r2SCAN+U+rVV10 gives CoCu2SbO5 in C2/m, No. 12 a density of 6.13 g/cm³.